Simulation summary

According to GGA-PBEsol, a (110)-cut slab of cadmium germanium arsenide (about 8 Å thick (on the ordered crystal's own axes), with P for the outermost As) has an electron affinity of 4.5 eV.
At the GGA-PBEsol level, the zirconium titanate(001) surface (P2/c, no. 13) (5.1 Å film) shows an electron affinity of 3.3 eV.
At the DFT-LDA level, the GaAl2P2As(11-20) surface (P3m1, no. 156) (7.8 Å film) shows an electron affinity of 4.5 eV.
According to HSE06@PBE, the chalcopyrite-type LiPN2(110) surface (9.7 Å film) has an electron affinity of 2.6 eV.